Calculated properties

Formula  Space group  System  Theory  Remark  Result
low-density amorphous InGaZnO$_{4}$ (5.53 g/cm³)  -  In atom (bonded to 5 O and 1 H; to 6 O without the defect; 2.24 Å from the defect) at an O vacancy holding one H (charge +1; as H on metal; the missing O was bonded to 2 In, 1 Ga and 1 Zn; nearest metals Ga at 1.8 Å, In at 2.2 Å, In at 2.6 Å, Zn at 3.6 Å and Zn at 3.7 Å)  r²SCAN  not checked against measurements; a learned potential made the glass; includes a lasting rearrangement of the glass; without the cell's charged background, about 0.2 eV higher per unit of positive charge; with the core hole its sign may differ  initial-state In 1s core-level binding energy shift relative to the In average in the defect-free film 0.58 eV; change in the atom's initial-state In 1s binding energy on introducing the defect 0.39 eV
the reaction SiClOC(CH3)(CHC(CH3)(O))* → acac* + SiCl* on Si-terminated NiSi2(111)  -  acac: acetylacetonate  optB88-vdW//rev-vdW-DF2  the same calculation in rev-vdW-DF2 missed its lab check  energy barrier for the surface reaction from the adsorbed initial state 1.22 eV
amorphous 1:1:2 indium-gallium-zinc oxide  -  metal with a share of the trapped electrons at an O vacancy (charge 0)  LAK on r²SCAN geometries  such values missed their lab check, which had only other elements; a learned potential made the glass; some sites may ionize in a larger cell; some sites aren't minima in HSE06; some sites include a lasting rearrangement of the glass  mean abs(C_Q) of ¹¹⁵In over 12 sites where the atom is In 305 MHz; ¹¹⁵In quadrupole coupling e²qQ/h (C_Q), smallest magnitude among 12 sites occupied by In 94 MHz; ¹¹⁵In C_Q magnitude (max. of 12 In sites) 438 MHz; ¹¹⁵In C_Q magnitude std. dev. (1σ, 12 In sites) 93 MHz
surface reaction cyclo[C(CH$_{2}$)CHCHCHCH](ads) → cyclo[C(CH$_{2}$)CCHCHCH](ads) + H(ads) on ScSi(010) with Sc/Si termination (cell with c < a < b)  -  -  harmonic transition-state theory on optB88-vdW//rev-vdW-DF2  the same calculation in rev-vdW-DF2 missed its lab check on barriers  log10 of the forward rate coefficient in s⁻¹ at 200 °C -2.8; log10 of the forward rate coefficient in s⁻¹ at 300 °C -0.1; log10 of the forward rate coefficient in s⁻¹ at 400 °C 1.9; log10 k$_{b}$ (s⁻¹ per site, unit coverages) at 300 °C 3.3; log10 of the reactive sticking probability at 300 °C 0.0
YF$_{3}$(010)  -  reaction Y* + F* + C2H6(g) → Y(C2H5)* + HF(g) at a top Y atom (originally bonded to 8 F), 1.66 nm² cell  r²SCAN+rVV10  not checked against measurements  reaction energy ΔE for taking up the ligand 2.90 eV
clean W(110)  -  Mo(CO)6 adsorbed on a full inhibitor layer of pyrrole (bound by pyrrole → C4H4N* + ½ H2; 4.7 per nm²), 1.48 nm² cell  r²SCAN+rVV10  -  nearest-neighbor distance from the molecule's O to inhibitor H 2.44 angstrom; height of the precursor's Mo relative to the undisturbed layer's topmost non-H atom 1.8 angstrom; net charge of the adsorbed molecule by Bader charge analysis -0.05 e
reaction 2 NiCp2(g) + SiH3CH3(g) → Ni2Si(s) + 4 CpH(g) + 1/2 C2H4(g)  -  -  RPBE//rev-vdW-DF2  this method missed its lab check, putting depositions too far uphill  reaction energy (electronic) -2.57 eV; ΔG$_{rxn}$ (200 °C, each gas at 1 bar) -3.44 eV; ΔG$_{rxn}$ (300 °C, each gas at 1 bar) -3.65 eV; ΔG$_{rxn}$ (400 °C, each gas at 1 bar) -3.85 eV
ZB indium monophosphide  -  Ag interstitial  DD-RSH-CAM + a hydrogenic model with r²SCAN's band mass  a lower state may be missing; less sure for a partly filled d or f shell; this method missed its lab check  (+/0) thermodynamic transition level above the valence band edge 1.45 eV; (+/0) thermodynamic transition level below the conduction band edge 0.00 eV
methylated a-SiO$_{2}$ slab modeling SiOCH, bearing 2.8 Si-CH$_{3}$ groups and 1.4 OH groups per nm²  -  reaction O-H* + MoO2Cl2 → O-MoO2Cl* + HCl at a full inhibitor layer of butylphosphonic acid (bound by BuPO3H2 + OH* → PC4H10O3* + H2O; 0.7 per nm²), 1.45 nm² cell  r²SCAN+rVV10  an unconfirmed saddle; one patch of a glass that a learned potential made; the slab may have a lower form  transition-state H–Cl distance (reacting atoms) 1.45 angstrom; transition-state Mo–O distance (reacting atoms) 2.02 angstrom; transition-state O–H distance (reacting atoms) 1.33 angstrom; transition-state Mo–Cl distance (reacting atoms) 2.78 angstrom
a single Ir adatom at an A step (with a square microfacet), with Ti in every second site of its edge, of Ir(111)  -  -  transition-state theory on r²SCAN+rVV10  this method missed its lab check on barriers; the added element's arrangement is assumed; the prefactor is assumed, and may be tenfold off  step-edge exchange rate per path for adatom descent at 25 °C 7.1e+10 s⁻¹
Ta$_{3}$Bi$_{2}$S$_{6}$  P6$_{3}$/mcm  r2SCAN structure  r²SCAN  -  average Fermi velocity 4.54 ×10⁵ m/s
diamond cubic elemental silicon  Fd$\bar{3}$m  Co interstitial, charge +1, spin 1, about Td symmetry, nucleus: Si with 4 Si at 2.35 to 2.36 Å, 4.52 Å from the atom with the most spin, mean of 12 alike  DD-PBE0 on HSE06 geometries  the isotropic part lacks core polarization  Fermi-contact hyperfine coupling a for silicon-29 -3.62 MHz; axial spin-dipolar term b of the ²⁹Si A-tensor (A∥ = a$_{iso}$ + 2b) -0.74 MHz
wurtzite GaN with Sc on 41.7% of the cation sites, with the dopants confined to every second basal plane  -  stress-free, Ga28Sc20N48 cell  r²SCAN+rVV10  the same calculation in HSE06 missed its lab check  computed electronic band gap (counting any defect levels) 2.70 eV
β-trisilicon tetranitride  -  substitutional P on the N site, on the N site with 3 Si neighbours at a mean 1.74 Å, net spin 1 μB at charge -1 and 0 μB at charge -2, in a metastable form at charge -1  DD-r²SCAN  one charge is never the lowest (negative U); such values missed their lab check  E$_{em}$ for electron capture at q = -1 (vertical, if radiative) 1.44 eV; vertical photoionization energy for electron emission from charge state -2 3.55 eV; vertical emission energy for radiative hole capture at charge state -2 3.40 eV; vertical photoionization energy for hole emission from charge state -1 5.51 eV
N vacancy near the interface of pseudomorphic Al$_{0.25}$Ga$_{0.75}$N on GaN(0001)  -  4.2 Å into the GaN from interface 1, the Ga face, (0001), of GaN against Al0.25Ga0.75N, at a site bonded to 4 Ga  HSE06  one site in one model; a metastable level; this method missed its lab check  vertical transition level relative to the valence band maximum of GaN, q = +2 → +1 1.36 eV; relaxation energy after the vertical transition from charge +2 to +1 0.94 eV; vertical transition level relative to the valence band maximum of GaN, q = +1 → +2 -0.33 eV; relaxation energy after the vertical transition from charge +1 to +2 0.75 eV; mass-weighted atomic displacement on charge capture or emission, ΔQ (+2/+1) 3.7 amu^½ Å
bilayer 3R-WS$_{2}$ with stacking sequence AbA-BcB from bottom to top  -  at -1% biaxial strain, sites lettered from the bottom, anions in capitals  rev-vdW-DF2 with spin-orbit coupling  not checked against measurements  E$_{v}$(Γ) vs. top-surface vacuum level -5.649 eV; VBM weight on layer 1 from the bottom 47 %; VBM weight on layer 2 from the bottom 53 %; conduction band minimum at 0.53 of the way along Γ–K relative to the top vacuum level -4.314 eV; CBM weight on layer 1 from the bottom 61 %; CBM weight on layer 2 from the bottom 39 %
[Cu(H$_{2}$O)$_{6}$]²⁺(aq) + C$_{2}$H$_{4}$N$_{4}$(aq) ⇌ [Cu(C$_{2}$H$_{4}$N$_{4}$)(H$_{2}$O)$_{5}$]²⁺(aq) + H$_{2}$O  -  ligand, in any protonation state: 3-amino-1,2,4-triazole  ωB97M-V/C-PCM//B3LYP-D4 with no outer waters  the same calculation in ωB97M-V/SMD missed its lab check  log10 K$_{assoc}$ at T = 25 °C 7.0
fluorinated α-Al2O3(0001), with 10.2 F per nm²  -  ligand transfer F* + AlCl(CH3)2 → Cl* + AlF(CH3)2, which hands Cl to a top Al atom (originally bonded to 2 O and 2 F), 1.37 nm² cell  transition-state theory on rev-vdW-DF2//r²SCAN+rVV10  r2SCAN+rVV10 missed its lab check on barriers; a higher saddle may lie on the way; a lower path may exist; the products lie above the transition state; the starting site has a lower form  log10 k$_{ads}$→TS (s⁻¹) at 150 °C, adsorbed state as reactant 10.6; log10 k$_{ads}$→TS (s⁻¹) at 250 °C, adsorbed state as reactant 10.9; log10 k$_{ads}$→TS (s⁻¹) at 350 °C, adsorbed state as reactant 11.1
In$_{2}$IrBa  Cmcm  r2SCAN structure, axes a < c < b  PBEsol + Boltzmann transport with a constant mean free path  the same calculation in r2SCAN missed its lab check; so anisotropic that a polycrystal's value can lie far from the mean  295 K Hall concentration (unsigned, from the mean Hall coefficient) 5.01 ×10²² cm⁻³; Hall mobility at 295 K divided by the mean free path in nm 0.617 cm²/Vs
gas-phase reaction CdMe2 + H2O → CdMe(OH) + CH4  -  -  transition-state theory on r²SCAN-D4//PBE0-D3(BJ)  not checked against measurements; the barrier from the reactants' complex may be much higher  log10 of the effective first-order rate constant in s⁻¹ for 100 Pa of coreactant at 200 °C -3.5; log10 of the effective first-order rate constant in s⁻¹ for 100 Pa of coreactant at 300 °C -2.1; log10 of the effective first-order rate constant in s⁻¹ for 100 Pa of coreactant at 400 °C -1.2
amorphous HfO$_{2}$ with 6.7×10¹⁴ OH/cm²  -  reaction O-H* + Hf(OtBu)4 → O-Hf(OtBu)3* + tBuOH (Hf(OtBu)4 = tetrakis(tert-butoxo)hafnium) at a full inhibitor layer of butanethiol (bound by BuSH + OH* → C4H9S* + H2O; 3.3 per nm²), 1.19 nm² cell, gas at 10 Pa  transition-state theory on optB88-vdW//r²SCAN+rVV10  not checked against measurements; a surface atom is drawn up, over an unknown barrier; an unconfirmed saddle; one patch of a glass that a learned potential made; with estimated vibrations  log10 of the backward rate constant (s⁻¹) at 250 °C 9.8; decadic logarithm of the reaction probability per incident molecule at 250 °C -12.9
wurtzite AlN with Zn on 4.17% of the cation sites and O on 4.17% of the anion sites  -  stress-free, one quasi-random Al46Zn2N46O2 cell  r²SCAN+rVV10  -  effective CN of Al 4.0; mean bond length around Al 1.886 angstrom; effective CN of Zn 3.7; mean bond length around Zn 1.994 angstrom; effective CN of N 4.0; mean bond length around N 1.889 angstrom
gas-phase dissociative electron attachment e⁻ + ZnEt2(py) → ZnEt(py)⁻ (as loosely held pieces) + C2H5  -  py: pyridine  B2GP-PLYP-D3(BJ)//ωB97X-D3(BJ)  not checked against measurements  thermochemical threshold at 0 K 2.15 eV
bare Cu(111)  -  reaction Ti(NMe2)4 → Ti(NMe2)3* + NMe2* (dissociative adsorption), 0.88 nm² cell  rev-vdW-DF2//r²SCAN+rVV10  r2SCAN+rVV10 missed its lab check on barriers; crowded by its periodic images  surface reaction barrier from the adsorbed reactant, E$_{act}$ 0.69 eV; apparent activation energy (TS relative to the separated reactants) -0.28 eV; reverse barrier 0.29 eV; overall reaction barrier, maximum energy rise from any state to a subsequent state 0.69 eV
rutile TiO$_{2}$ supercell (16 formula units) containing 1 oxygen vacancy and 2 Al substituting for Ti  -  lowest arrangement found, (110) film clamped to the lattice of IrO2, space group Cm, the ideal rutile cell's axes a ≤ b, single domain at 0 K and fixed strain  r²SCAN+rVV10 with PBEsol's Born charges and ε∞  this method missed its lab check; the rutile cell can't hold a distortion that may lower it; for one orientation of the dopants; the cell is polar, so this may be a frozen ferroelectric's response; undoped rutile TiO2 comes out much too soft  lowest principal static dielectric constant 49.3; intermediate principal static dielectric constant 79.9; largest eigenvalue of the static dielectric tensor 105
AlTi$_{2}$N  P6$_{3}$/mmc  V_Al–H complex, H next to 3 Ti, including the vacancy's formation, H taken from H2 gas, removed Al referred to the pure element  RPBE on rescaled r²SCAN geometries  not checked against measurements  solution energy without ZPE correction 2.04 eV; impurity solution energy after r2SCAN zero-point correction 2.12 eV
Ge-Ge bond cleavage in GeH(GeH$_{3}$)(OH)-GeH$_{3}$ (a cluster model of germanium) by OH⁻ in aqueous solution  -  3 further explicit waters, etchant at 1 mol/L, associative path  r²SCAN-D4/SMD//B3LYP-D4  this method missed its lab check; the change with temperature is unreliable; ωB97M-V's barriers for Ge and SiGe are far above those from measured etch rates  log10 of the pseudo-first-order Eyring rate constant per bond in s⁻¹ at 80 °C and 1 mol/L etchant 1.3
monoclinic ZrO2  P21/c  Ir on Zr's site, in its lowest form at each charge  DD-r²SCAN  not checked against measurements  charge-state -1 relaxation volume, Fermi level pinned to the valence band edge 1.7 Å^3; V$_{rel}$ (q = -1, E$_{F}$ = CBM) 1.4 Å^3; dE_f/dε_∥ ((001) biaxial strain, tension positive, charge state -1, E$_{F}$ = E$_{VBM}$) 33 meV/%; strain coefficient of the formation energy for uniaxial stress along [100], tension positive, charge state q = -1, E$_{F}$ = VBM -58 meV/%
reaction Ta(N(CH3)2)5* → Ta(CH3NCH2)(N(CH3)2)4* + H* on N-terminated ε-TaN(10-11)  -  -  harmonic transition-state theory on RPBE//rev-vdW-DF2  the reactant is unbound in this method, so this means little  log10 of the forward rate coefficient in s⁻¹ at 200 °C 9.0; log10 of the forward rate coefficient in s⁻¹ at 300 °C 9.7; log10 of the forward rate coefficient in s⁻¹ at 400 °C 10.1
N on Sb's site in free-standing monolayer antimonene (buckled honeycomb)  -  -  HSE06  not checked against measurements  ΔH$_{f}$(q = 0) vs N$_{2}$ gas and solid Sb 2.22 eV; formation energy when neutral (with Sb from the monolayer itself and the rest from the elements) 2.28 eV
the gas-phase dissociation Al(iBu)Cl2 → AlCl2 + iBu  -  -  ωB97M-V//ωB97X-D3(BJ)  not checked against measurements  bond dissociation energy at 0 K 3.51 eV
amorphous TiO$_{2}$ with 4.1×10¹⁴ OH/cm²  -  reaction O-H* + MoO2Cl2 → O-MoO2Cl* + HCl, 1.46 nm² cell, gas at 10 Pa  transition-state theory on HSE06-D3(BJ)//r²SCAN+rVV10  r2SCAN+rVV10 missed its lab check on sticking probabilities; a higher saddle may lie on the way; one patch of a glass that a learned potential made  Arrhenius E$_{a}$ of the reaction from the adsorbed state at 250 °C 0.23 eV; log10 of the rate constant from the adsorbed state in s⁻¹ at 250 °C 11.3; log10 of the backward rate constant (s⁻¹) at 250 °C 10.6; decadic logarithm of the reaction probability per incident molecule at 250 °C 0.0